| Crystal | Space group | Case | Functional | Result |
|---|---|---|---|---|
| Zr2CN | P4/mmm | - | PET-OMAD-S (machine-learned potential) | lowest optical phonon at the zone centre (negative if imaginary) 208.8 cm⁻¹ |
| SbBa3 | Fm-3m | - | MACE-MPA-0 (machine-learned potential) | lowest optical phonon at the zone centre (negative if imaginary) -50.24 cm⁻¹ |
| YGa2AlN4 | Pm | - | PET-MAD-S 1.6 (machine-learned potential) | lowest optical phonon at the zone centre (negative if imaginary) 126.4 cm⁻¹ |
| In$_2$Pt$_8$Se | P4/mmm | - | PET-OMat-S (machine-learned potential) | lowest optical phonon at the zone centre (negative if imaginary) 39.82 cm⁻¹ |
| CoB | Cmcm | +2.4% [100] uniaxial strain, lateral dimensions fixed | PET-OMat-S (machine-learned potential) | lowest optical phonon at the zone centre (negative if imaginary) 165.7 cm⁻¹ |
| NbZrHf$_2$O$_8$ | R3m | - | MACE-MPA-0 (machine-learned potential) | lowest optical phonon at the zone centre (negative if imaginary) 81.88 cm⁻¹ |
| ordered Hf$_{0.5}$Zr$_{0.5}$Cl$_4$ | P2 | - | PBE+D3(BJ) | lowest optical phonon at the zone centre (negative if imaginary) 40.65 cm⁻¹; mean electronic relative permittivity 3.307; long-wavelength refractive index (mean over directions) 1.819 |
| AuBS$_2$ | P3m1 | - | SevenNet-0 (machine-learned potential) | lowest optical phonon at the zone centre (negative if imaginary) 47.61 cm⁻¹ |